Computed values

monoclinic BaSr3Ca2O6 in C2/m was studied in GGA-PBEsol, where its bulk modulus equals 93 GPa.